{"compound": "ordered Mg0.5Zn0.5TiPd2", "space_group": "R-3m, no. 166", "method": "GGA-PBEsol", "density of states within about 0.4 eV of the Fermi energy [states/eV per atom]": 0.830}
{"compound": "PtSeTe", "space_group": "P-3m1, no. 164", "system": "sheet, 1 layer", "method": "rev-vdW-DF2", "density of states within about 0.2 eV of the Fermi energy [states/eV per atom]": 0.371}